{"formula": "Zr₃NbC₄", "sg": "R3̄m, rhombohedral", "case": "biaxially strained by +2% in the (0001) plane", "xc": "revTPSS", "density of states within about 0.2 eV of the Fermi level [states/eV per atom]": 0.276}
{"formula": "HfAu2", "sg": "I4/mmm", "xc": "DFT-r2SCAN", "density of states within about 0.2 eV of the Fermi level [states/eV per atom]": 0.457, "mean Fermi velocity [10⁵ m/s]": 3.130}
{"formula": "NbTiN₂", "sg": "P4/mmm, tetragonal", "case": "biaxially strained by -2% in the (100) plane", "xc": "rev-vdW-DF2", "density of states within about 0.2 eV of the Fermi level [states/eV per atom]": 0.449, "mean Fermi velocity [10⁵ m/s]": 7.826, "energy relative to the unstrained cell [meV/atom]": 15.37, "mean in-plane stress, positive in tension [GPa]": -11.98}
{"formula": "WN", "sg": "P63/mmc", "xc": "revPBE", "density of states within about 0.2 eV of the Fermi level [states/eV per atom]": 0.304}
{"formula": "Ru4HgPb", "sg": "P-6m2", "xc": "DFT-PBEsol", "density of states within about 0.2 eV of the Fermi level [states/eV per atom]": 1.234, "spin polarisation near the Fermi level [%]": -14.21, "largest spin moment on one atom [μB]": 0.858}
{"formula": "Ga₂CO", "sg": "P3m1, trigonal", "xc": "DFT-r2SCAN", "density of states within about 0.2 eV of the Fermi level [states/eV per atom]": 0.104}
{"formula": "NiPt₃Si₄", "sg": "I4mm, tetragonal", "xc": "DFT-PBEsol", "density of states within about 0.2 eV of the Fermi level [states/eV per atom]": 0.180}
{"formula": "D03 Cu3Al", "sg": "Fm-3m", "case": "on the lattice of Ni3Al", "xc": "WC", "density of states within about 0.2 eV of the Fermi level [states/eV per atom]": 0.257, "mean Fermi velocity [10⁵ m/s]": 11.93}